Calculated properties

In₇As₂Sb₅ (R3m), substitutional Pb on the In site (site 4 of 7), 4.76% Pb substitution; PBE (remark: doubtful); total magnetic moment per cell 0.097 μB; maximum atom-resolved spin moment 0.010 μB